Calculated properties

- uranyl metaborate [C2], two-dimensional crystal, 1L nanosheet: r2SCAN+D3(BJ) electron affinity (EA) 5.4 eV
- CdZnS2 [I-42d], (1 1 0)-oriented surface, 4.0 Å slab: GGA-PBEsol electron affinity (EA) 3.7 eV
- KCNS [Pbcm], (010) surface, 9.9 Å film: GGA-PBEsol electron affinity (EA) 1.8 eV
- discandium trisulfide, Se dopant on a S site (3-fold site) in a sheet, 1 of 21 replaced: GGA-PBEsol electron affinity (EA) 5.1 eV
- SrCuBi [P6_3/mmc], (11-20)-oriented surface, 4.6 Å slab: GAM electron affinity (EA) 3.0 eV
- MgBiO3 [R-3], (11-20)-oriented surface, 5.6 Å slab: GGA-PBEsol electron affinity (EA) 5.1 eV
- Ag3Br2Cl2 [P-1], (1 0 0)-oriented surface, 7.8 Å slab: GGA-PBEsol electron affinity (EA) 6.0 eV
- Cd2Zn3S5 [C2], (1 0 0)-oriented surface, 17.6 Å slab: GGA-PBEsol electron affinity (EA) 4.6 eV
- orthorhombic TlO4Cl [Pnma], (001) surface, 11.2 Å film: HSE electron affinity (EA) 2.2 eV
- Zn5S2SeTe2 [Cm], (0 1 0)-oriented surface, 4.0 Å slab: LDA electron affinity (EA) 3.1 eV
- Cs2PbF2Cl2 [I4/mmm], (1 0 0)-oriented surface, 7.3 Å slab: r2SCAN+SOC electron affinity (EA) 2.0 eV
- Zr2Pt3Se10 [C2/m], two-dimensional crystal, N = 2 layers: rVV10 electron affinity (EA) 4.9 eV
- indium monophosphide [P4_2/mnm], (1 0 0)-oriented surface, 14.3 Å slab: LDA electron affinity (EA) 4.5 eV [measured: InP (F-43m): electron affinity = 4.3 eV ((100) face, cleaned and annealed surface, UV photoemission)]
- MgCdZn2Te4 [P3m1], (11-20)-oriented surface, 8.8 Å slab: GGA-PBEsol electron affinity (EA) 3.5 eV
- ScBiSe3 [P2_1/m], (0 1 0)-oriented surface, 5.9 Å slab: r²SCAN electron affinity (EA) 4.1 eV
- CsNa2Bi [Fm-3m], (1 1 0)-oriented surface, 8.6 Å slab: HSE electron affinity (EA) 2.9 eV